First-principles data

[r2SCAN] CaTiN₂ (space group Pmmn): lowest zone-center optical phonon frequency (negative if imaginary) = 122.4 1/cm, direction-averaged lattice contribution to the thermal conductivity at 300 K = 8.370 W/m·K, average lattice thermal conductivity of the isotopically pure crystal at 300 K = 8.451 W/m·K
[HSE06] CaLa₂YRu (space group P4/mmm), constrained to the SrLa₂YRu lattice: electronic density of states near the Fermi level (within about 0.2 eV) = 0.811 states/eV per atom
[MS-PBEl] ZrSbSe (space group Immm): E_form = -1.0 eV/atom
[PBEsol] Cr₂MoVN₄ (space group P3m1): elastic stiffness coefficient c33 = 851.9 GPa, elastic stiffness coefficient c44 = 246.1 GPa, ν_VRH = 0.225, polycrystalline longitudinal sound velocity = 9.690 km s⁻¹, speed of sound (shear waves, polycrystal) = 5.775 km s⁻¹, Debye temperature from elastic constants = 931.9 K
[PBEsol] RbK4F5 (space group C2/m) (remark: doubtful): directional harmonic mean hole mass ⟨1/mh*⟩⁻¹ = 2.697 m_e
[PBEsol] Au₂AgZn (space group P4mm): E_form = -0.1 eV/atom
[rev-vdW-DF2] ZrNb₃C₂N₂ (space group P4/mmm): electronic density of states near the Fermi level (within about 0.2 eV) = 0.393 states/eV per atom
[PBEsol] MgCdSeS (space group I4₁md): bulk modulus = 74 GPa